Simulation summary

DD-PBE0 on HSE06 geometries predicts that Pd on Hf's site in monoclinic HfO2 [P21/c] (charge +2, spin 1, about C1 symmetry, nucleus: O with 3 Hf at 2.03 to 2.19 Å, 2.7 Å from the atom with the most spin) has an isotropic ¹⁷O hyperfine coupling a of -6.00 MHz, an axial ¹⁷O hyperfine coupling b (A∥ = a + 2b) of -5.89 MHz, a quadrupole coupling eQVzz/h of ¹⁷O of -1.60 MHz and a net spin on the atom (in its Voronoi cell) of 0.071 electrons.

HSE gives the C_O–Y_Al center in alpha-Al2O3 (charge +3, spin 1/2, about C1 symmetry, nucleus: O with 4 Al at 1.84 to 2.00 Å, 2.57 Å from the atom with the most spin) an isotropic ¹⁷O hyperfine coupling a of -9.39 MHz, an axial ¹⁷O hyperfine coupling b (A∥ = a + 2b) of -5.50 MHz, a quadrupole coupling eQVzz/h of ¹⁷O of 2.83 MHz, a field-gradient asymmetry η of 0.08, a net spin on the atom (in its Voronoi cell) of 0.030 electrons and a net s spin on the atom (in its PAW sphere) of 0.001 electrons.